Calculated properties

crystal; space group; method; result
Y3S7; Im-3m; r2SCAN; calculated band gap 0.00 eV
Sr3Sc2O5Cl2; I4/mmm; r2SCAN+rVV10; calculated least direct gap 4.86 eV